Simulation summary

At the PBE level, monoclinic LaB3O6 (lanthanum metaborate) (space group No. 5) (remark: doubtful) shows a conventional unit cell angle β of 110.4 degrees.
At the PBE+D3(BJ) level, AgInCl4 (space group C2/m) (remark: doubtful) shows a conventional unit cell angle β of 102.2 degrees and a mean bond length between the Ag site and its 4 nearest neighbours of 2.731 angstrom.